With HSE06 hybrid DFT, we obtain for As on Si's site next to Cl on C's site in 4H-SiC (space group P63mc) (on the hexagonal site of C and the hexagonal site of Si, net spin 0 μB at charge +2 and 1 μB at charge +1, in a metastable form at charge +2) (remark: depends on the cell's size; such values missed their lab check) an E_rel (q = +2, from the q = +1 geometry) of 0.64 eV, a Huang–Rhys factor for lattice relaxation after the charge-state change +1 → +2, evaluated in charge state +2 of 11, a 1D effective phonon energy ħΩ, charge +2, +2/+1 CCD of 51 meV, an E_rel (q = +1, from the q = +2 geometry) of 0.29 eV, a Huang–Rhys factor for lattice relaxation after the charge-state change +2 → +1, evaluated in charge state +1 of 5.5 and a 1D effective phonon energy ħΩ, charge +1, +2/+1 CCD of 43 meV.
With HISS, we obtain for a Hf-on-Al substitution in theta-Al2O3 (Al site type: 6 × O at mean 1.93 Å, spin polarization 0 μB at q = +1 and 1 μB at q = 0) (remark: such values missed their lab check) an E_rel (q = +1, from the q = 0 geometry) of 1.64 eV, a Huang–Rhys factor for lattice relaxation after the charge-state change 0 → +1, evaluated in charge state +1 of 36, a 1D effective phonon energy ħΩ, charge +1, +1/0 CCD of 39 meV, an E_rel (q = 0, from the q = +1 geometry) of 1.33 eV, a Huang–Rhys factor for lattice relaxation after the charge-state change +1 → 0, evaluated in charge state 0 of 29 and a 1D effective phonon energy ħΩ, charge 0, +1/0 CCD of 37 meV.
Calculations on the complex formed by a Si-on-Hf substitution and a Si-on-Hf substitution in baddeleyite-type HfO2 (total magnetization (μB): 0 for q = -2, 1 for q = -3, metastable minimum for q = -2) with DD-r²SCAN (remark: a lower electronic state was found; one charge is never the lowest (negative U); the pair isn't bound at some charges; such values missed their lab check) yield an E_rel (q = -2, from the q = -3 geometry) of 2.37 eV.
Calculations on the complex formed by a missing O atom and a Si-on-Hf substitution in hafnium zirconium oxide HfZrO4 (space group Pc) (2Hf+1Zr-coordinated O site (mean 2.11 Å), net spin polarization 0 μB in the +2 charge state and 1 μB in the +1 charge state) with HISS (remark: one charge is never the lowest (negative U); such values missed their lab check) yield an E_rel (q = +2, from the q = +1 geometry) of 1.36 eV, a Huang–Rhys factor for lattice relaxation after the charge-state change +1 → +2, evaluated in charge state +2 of 45, a 1D effective phonon energy ħΩ, charge +2, +2/+1 CCD of 26 meV, an E_rel (q = +1, from the q = +2 geometry) of 1.31 eV, a Huang–Rhys factor for lattice relaxation after the charge-state change +2 → +1, evaluated in charge state +1 of 42 and a 1D effective phonon energy ħΩ, charge +1, +2/+1 CCD of 27 meV.